Crystal, Symmetry, Method, Result
Ag1 Se1 Sn1, P2_1/c, r²SCAN+rVV10, DOS at EF with SOC 0.16 per eV per atom
Cu1 Ta2 Zn3, P6_3/mmc, r²SCAN, DOS at EF with SOC 0.83 per eV per atom; SOC-corrected cohesive energy 3.99 eV/atom
Au1 Ba2 Zn1, Amm2, r²SCAN, DOS at EF with SOC 0.78 per eV per atom
La6CoIr2Pd, R3, r²SCAN, DOS at EF with SOC 0.68 per eV per atom
Mg1 Sn1, Amm2, r²SCAN, DOS at EF with SOC 0.43 per eV per atom
Ir1 Mg3 Si3, C2/m, r²SCAN, DOS at EF with SOC 0.27 per eV per atom; SOC-corrected cohesive energy 3.99 eV/atom
Ag2 Br8 Pt1 Tl1, P-1, r²SCAN+rVV10, DOS at EF with SOC 0.24 per eV per atom
Ni4Au2Ge7, C2/m, r²SCAN, DOS at EF with SOC 0.29 per eV per atom
Ag1 Cu1 F8 Tl2, P-1, r²SCAN+U, DOS at EF with SOC 0.11 per eV per atom
Bi3 Sb3 Y8, C2, r²SCAN+rVV10, DOS at EF with SOC 0.47 per eV per atom
Sc4TaRu5, P4/mmm, r²SCAN, DOS at EF with SOC 0.50 per eV per atom; SOC-corrected cohesive energy 6.03 eV/atom
Au1 I8 Rb2, C2/m, r²SCAN+rVV10, DOS at EF with SOC 0.15 per eV per atom
Nb3WMo2, Imma, r²SCAN, DOS at EF with SOC 0.55 per eV per atom
Au2 Ga9 Sr3, Immm, r²SCAN, DOS at EF with SOC 0.30 per eV per atom
Au1 Ga2 Sc4 Zn1, R-3m, r²SCAN, DOS at EF with SOC 0.58 per eV per atom
Ir4 Sn6 Zr1, I-42m, r²SCAN, DOS at EF with SOC 0.35 per eV per atom
Al2 Ni1 Pt8, C2/m, r²SCAN, DOS at EF with SOC 0.73 per eV per atom; SOC-corrected cohesive energy 5.28 eV/atom
Ge3 Ir4 Ni1 Y2, P-4m2, r²SCAN, DOS at EF with SOC 0.53 per eV per atom
RhPt14Sb, Cmmm, r²SCAN, DOS at EF with SOC 1.03 per eV per atom
Co1 Mn3 Pt12, P4/mmm, r²SCAN, DOS at EF with SOC 0.78 per eV per atom; SOC-corrected cohesive energy 5.15 eV/atom
Au4 In1 Sn3 Sr2, P-4m2, r²SCAN, DOS at EF with SOC 0.38 per eV per atom
Ba1 Cu1 Pd1 Sn2, P4/nmm, r²SCAN, DOS at EF with SOC 0.50 per eV per atom
Hf2 Sc7, P-31m, r²SCAN, DOS at EF with SOC 1.13 per eV per atom; SOC-corrected cohesive energy 4.37 eV/atom
PdCu2Au9, P4/mmm, r²SCAN, DOS at EF with SOC 0.26 per eV per atom